Computed values

Calculations on Mg3In2Pb3 (space group Immm) with PET-OMAD-S (machine-learned potential) yield a volume of 25.3 Å³ per atom.